First-principles data

formula, functional, remark, thermochemical threshold at 0 K [eV]
the gas-phase dissociative electron attachment e⁻ + ZrCl2(NEt2) → ZrCl2 + NEt2⁻, B2GP-PLYP-D3(BJ)//ωB97X-D3(BJ), not checked against measurements, 3.57